First-principles data

crystal; space group; case; theory; remark; result
monoclinic ordered Ba1.5Sr0.5Ag2Se3; Cm; under biaxial strain of -1% in the (100) plane; DFT (r2SCAN); -; "energy relative to the unstrained structure 1.467 meV/atom; mean biaxial stress (tension positive) -0.857 GPa"
rhombohedral ordered Cd0.75Hg0.25SbAs; R3m; (0001)-plane biaxial strain: +4.5%, cell clamped out of plane; DFT (r2SCAN); doubtful; energy relative to the unstrained structure 25.18 meV/atom
thortveitite (Sc2Si2O7); C2/m; -1.5% biaxial strain in the (100) plane; DFT (r2SCAN); -; "energy relative to the unstrained structure 4.274 meV/atom; mean biaxial stress (tension positive) -3.991 GPa"
anatase-type O2Zr; -; under biaxial strain of +2.4% in the (110) plane; DFT (PBEsol); -; "energy relative to the unstrained structure 8.205 meV/atom; mean biaxial stress (tension positive) 3.994 GPa"
Sr2AgAuO4; C2/m; +1% biaxial strain in the (100) plane; DFT (LDA); -; "energy relative to the unstrained structure 1.323 meV/atom; mean biaxial stress (tension positive) 1.436 GPa"
tetragonal ordered In0.4Ga0.4Al0.2As; I-4m2; under biaxial strain of +0.8% in the (001) plane; DFT (PBEsol); -; "energy relative to the unstrained structure 0.908 meV/atom; mean biaxial stress (tension positive) 0.727 GPa"
φ-AgIn2; I4/mcm; -1% biaxial strain in the (001) plane; DFT (PBEsol); doubtful: the k-mesh, or the interpolation on it, may be too coarse; energy relative to the unstrained structure 1.328 meV/atom
orthorhombic AlN3Sc2; Immm; +3.6% [010] uniaxial strain, lateral dimensions fixed; SevenNet-l3i5 (machine-learned potential); -; "energy relative to the unstrained structure 12.38 meV/atom; uniaxial stress (+ tensile, − compressive) 9.785 GPa"
Cd5Se3Te2; Imm2; +1.6% biaxial strain in the (010) plane, other dimensions held; DFT (PBEsol); -; "energy relative to the unstrained structure 4.977 meV/atom; mean biaxial stress (tension positive) 1.585 GPa"
monoclinic In2S3; C2/m; under biaxial strain of +3% in the (001) plane; PET-OMat-S+D3(BJ) (machine-learned potential); -; "energy relative to the unstrained structure 12.26 meV/atom; mean biaxial stress (tension positive) 2.720 GPa"
zinc-blende GaSb; -; under biaxial strain of -1% in the (001) plane; r2SCAN+D4; -; "energy relative to the unstrained structure 1.611 meV/atom; mean biaxial stress (tension positive) -0.936 GPa"
galena (PbS); Fm-3m; +1.5% uniaxial strain along [110]; DFT (LDA); -; "energy relative to the unstrained structure 1.132 meV/atom; uniaxial stress (+ tensile, − compressive) 0.988 GPa"